Compound & Space group & Case & Method & Remark & Result \\
\hline
Y2ZrScP2 & Immm & -0.8% biaxial strain in the (001) plane & r2SCAN & - & volume 20.6 Å³/atom \\
NbRh2Hg & I4/mmm & +2% biaxial strain in the (001) plane & SevenNet-l3i5 (machine-learned potential) & doubtful: it relaxed to a cell whose proportions differ from the given one's by over 8% & volume 16.6 Å³/atom \\
NiIn2 & Fm-3m & - & PBEsol & - & highest zone-centre vibration of the computed cell 199.8 cm⁻¹ \\
ordered Mg0.5Zn0.5O & P-4m2 & -4.5% biaxial strain in the (001) plane & r2SCAN & - & volume 11.5 Å³/atom \\